First-principles data

* intermetallic Re3Rh [P6_3/mmc], (11-20) slab: r²SCAN surface energy per unit area 3.3 J m-2
* ordered Mg0.75Cd0.25O [Pm-3m], (310) slab: r²SCAN surface energy per unit area 1.1 J m-2
* Cr5B2P [I4/mcm], (001) surface: r²SCAN surface energy per unit area 2.1 J m-2
* D019 Ti3In [P63/mmc], (30-31) surface: GGA-PBEsol surface energy per unit area 1.9 J m-2
* ZrWMo [Imma], (013) surface: r²SCAN surface energy per unit area 2.9 J m-2
* cesium rubidium telluride (Cs2RbTe3) [C2/m], (001) slab: r²SCAN surface energy per unit area 0.1 J m-2
* chalcopyrite CuInSe2 [I-42d], (110) slab: r2SCAN+rVV10 surface energy per unit area 0.5 J m-2
* wurtzite AlN [P63mc], (21-30) surface: r2SCAN+rVV10 surface energy per unit area 2.7 J m-2
* intermetallic Pd3AgBi [Cm], (20-1) slab: r2SCAN+rVV10 surface energy per unit area 1.3 J m-2
* calcium magnesium nickel germanide (CaMg2NiGe3) [C2/m], (001) slab, no spin: r²SCAN surface energy per unit area 0.7 J m-2
* MnP-type AsRu, (101) slab: r²SCAN surface energy per unit area 1.3 J m-2
* Ga2GeS [I-42d], (103) slab: r²SCAN surface energy per unit area 0.8 J m-2
* Pb2CrO5 [C2/m], (001) surface, no spin: r²SCAN surface energy per unit area 0.3 J m-2
* intermetallic TbPt2Cu3 [P6/mmm], (30-31) slab: r²SCAN surface energy per unit area 1.7 J m-2
* protactinium vanadium oxide (PaV3O6) [R3], (11-20) slab: r²SCAN surface energy per unit area 1.5 J m-2
* Sc5Al3 [C2/m], (010) surface: r²SCAN surface energy per unit area 1.4 J m-2
* intermetallic La2Cu2Sn [P4/mbm], (211) slab: r²SCAN surface energy per unit area 0.9 J m-2
* intermetallic Lu2In [P6_3/mmc], (10-10) slab: r²SCAN surface energy per unit area 1.2 J m-2
* intermetallic In4PbBi3 [I4/mcm], (213) slab: r2SCAN+rVV10 surface energy per unit area 0.5 J m-2
* intermetallic PrNiZn [P-62m], (10-10) slab, no spin: r²SCAN surface energy per unit area 1.2 J m-2
* cubic Na3SbSe4 [I-43m], (211) slab: r2SCAN+rVV10 (remark: may be polar) surface energy per unit area 0.5 J m-2
* intermetallic Y10Ga3Bi3 [P-62m], (0001) slab: r²SCAN surface energy per unit area 0.9 J m-2
* thorium copper arsenide (ThCu2As2) [Pnma], (101) slab: r²SCAN surface energy per unit area 1.1 J m-2
* Ca2Sb2O7 [Imma], (011) surface: r²SCAN (remark: may be polar) surface energy per unit area 1.7 J m-2